La₃Si₂N₃O₄ [I-4m2] by GGA-PBEsol => mean atomic volume 11.6 Å³ per atom
Mg2SiGeSb4 [I-4] by GGA-PBEsol => average electron effective mass 0.35 m_e
Sc₃Cu₃SiSe₈ [P-4], (001) biaxial strain, ε∥ = -3.6%, ε⊥ = 0 by GGA-PBEsol => strain energy per atom 20.85 meV atom⁻¹, mean in-plane stress σ∥ (positive = tensile) -4.187 GPa
AlBiO3 [C2/m], +1% biaxial strain in the (001) plane by GGA-PBEsol => lowest zone-center optical phonon frequency (negative if imaginary) 68.79 cm⁻¹